compound, functional, remark, thermochemical threshold energy at 0 K [eV]
the gas-phase dissociative electron attachment e⁻ + GaCl3(PH3) → GaCl2(PH3) + Cl⁻, ωB97M-V//ωB97X-D3(BJ), not checked against measurements, 0.75
gas-phase dissociative ionization e⁻ + GeCpCl3 → GeCl3⁺ + Cp + 2 e⁻, PBE0-D3(BJ)//ωB97X-D3(BJ), not checked against measurements, 11.00